Calculated properties

* SbTe2 in C2/m: rVV10 (remark: without LO-TO splitting) highest-frequency Γ mode without LO–TO splitting 159 cm-1
* Ti3Cu4Si2 in P-62m, on the lattice of Ti3Cu4Ge2: hybrid DFT (HSE06) near-Fermi-level density of states (DOS, window half-width ≈ 0.2 eV) 0.367 states/eV per atom